1. amorphous In2O3, O atom (bonded to 3 In; to 4 In without the defect; 3.61 Å from the defect) at an O vacancy holding one H (charge +1; as H on metal; the missing O was bonded to 3 In; nearest metals In at 2.1 Å, In at 2.2 Å, In at 2.3 Å, In at 3.1 Å and In at 3.2 Å): r2SCAN meta-GGA (remark: not checked against measurements; a learned potential made the glass; without the cell's charged background, about 0.2 eV higher per unit of positive charge; with the core hole its sign may differ) initial-state ΔBE(O 1s) vs. the O mean in the defect-free film -0.27 eV, initial-state ΔBE(O 1s) vs. the same atom without the defect -0.40 eV
2. amorphous oxide with a metal composition of In:Ga:Zn = 3:1:1, O atom (bonded to 1 In and 3 Ga; 3.55 Å from the defect) at an O vacancy holding two H (charge +2; as one H on metal and a hydroxyl; the missing O was bonded to 2 In and 1 Ga; nearest metals Ga at 1.7 Å, In at 2.3 Å, In at 2.9 Å, In at 3.3 Å and Zn at 3.4 Å): r2SCAN meta-GGA (remark: not checked against measurements; a learned potential made the glass; includes a lasting rearrangement of the glass; without the cell's charged background, about 0.2 eV higher per unit of positive charge; with the core hole its sign may differ) initial-state ΔBE(O 1s) vs. the O mean in the defect-free film 0.71 eV, initial-state ΔBE(O 1s) vs. the same atom without the defect 0.24 eV
3. amorphous Ga-Zn-O with Ga:Zn = 1:2, O atom (bonded to 2 Ga and 2 Zn; 2.93 Å from the defect) at interstitial H (charge -1; as a hydroxyl; nearest metals Ga at 2.5 Å, Zn at 2.6 Å, Ga at 2.7 Å, Zn at 2.7 Å and Zn at 2.7 Å): r2SCAN meta-GGA (remark: not checked against measurements; a learned potential made the glass; metals trap two of the electrons, and in HSE06 such forms are almost never as stable as charge +1; without the cell's charged background, about 0.2 eV higher per unit of positive charge; with the core hole its sign may differ) initial-state ΔBE(O 1s) vs. the O mean in the defect-free film 0.51 eV, initial-state ΔBE(O 1s) vs. the same atom without the defect 0.01 eV
4. amorphous In-Zn-O with In:Zn = 1:2, O atom (bonded to 1 In and 3 Zn; 3.69 Å from the defect) at an O vacancy (charge 0; the missing O was bonded to 2 In and 2 Zn; nearest metals In at 1.8 Å, Zn at 1.8 Å, Zn at 2.5 Å, In at 2.7 Å and Zn at 3.1 Å): r2SCAN meta-GGA (remark: not checked against measurements; a learned potential made the glass; with the core hole its sign may differ) initial-state ΔBE(O 1s) vs. the O mean in the defect-free film -0.06 eV, initial-state ΔBE(O 1s) vs. the same atom without the defect -0.07 eV
5. amorphous Ga-Zn-O with Ga:Zn = 5:1, O atom (bonded to 3 Ga; to 4 Ga without the defect; 2.88 Å from the defect) at an O vacancy with one H 3.9 Å away (charge -1; as H on metal; the missing O was bonded to 2 Ga and 2 Zn; the metals nearest to the vacant site are Ga at 1.4 Å, Ga at 1.7 Å, Ga at 2.1 Å, Ga at 3.0 Å and Ga at 3.6 Å): r2SCAN meta-GGA (remark: not checked against measurements; a learned potential made the glass; metals trap two of the electrons; without the cell's charged background, about 0.2 eV higher per unit of positive charge; with the core hole its sign may differ) initial-state ΔBE(O 1s) vs. the O mean in the defect-free film -0.29 eV, initial-state ΔBE(O 1s) vs. the same atom without the defect -0.11 eV
6. amorphous oxide with a metal composition of In:Ga:Zn = 1:4:1, O atom (bonded to 1 In and 2 Ga; 3.09 Å from the defect) at an O vacancy (charge +2; the missing O was bonded to 3 Ga; nearest metals Ga at 1.6 Å, Ga at 2.3 Å, Ga at 3.0 Å, Ga at 3.2 Å and Ga at 3.3 Å): r2SCAN meta-GGA (remark: not checked against measurements; a learned potential made the glass; includes a lasting rearrangement of the glass; without the cell's charged background, about 0.2 eV higher per unit of positive charge; with the core hole its sign may differ) initial-state ΔBE(O 1s) vs. the O mean in the defect-free film -0.50 eV, initial-state ΔBE(O 1s) vs. the same atom without the defect 0.12 eV
7. amorphous oxide with a metal composition of In:Ga:Zn = 2:3:1, O atom (bonded to 1 In and 2 Ga; to 1 In and 3 Ga without the defect; 3.68 Å from the defect) at an O vacancy holding two H (charge +2; as one H on metal and a hydroxyl; the missing O was bonded to 2 In and 2 Ga; nearest metals Ga at 1.9 Å, Ga at 2.4 Å, In at 2.5 Å, In at 3.0 Å and In at 3.4 Å): r2SCAN meta-GGA (remark: not checked against measurements; a learned potential made the glass; without the cell's charged background, about 0.2 eV higher per unit of positive charge; with the core hole its sign may differ) initial-state ΔBE(O 1s) vs. the O mean in the defect-free film 0.58 eV, initial-state ΔBE(O 1s) vs. the same atom without the defect 0.10 eV
8. amorphous Ga-Zn-O with Ga:Zn = 1:1, O atom (bonded to 1 Ga and 2 Zn; 2.50 Å from the defect) at interstitial H (charge +1; as a hydroxyl; nearest metals Ga at 2.4 Å, Zn at 2.6 Å, Ga at 3.2 Å, Zn at 3.4 Å and Zn at 3.6 Å): r2SCAN meta-GGA (remark: not checked against measurements; a learned potential made the glass; includes a lasting rearrangement of the glass; without the cell's charged background, about 0.2 eV higher per unit of positive charge; with the core hole its sign may differ) initial-state ΔBE(O 1s) vs. the O mean in the defect-free film -0.29 eV, initial-state ΔBE(O 1s) vs. the same atom without the defect -0.05 eV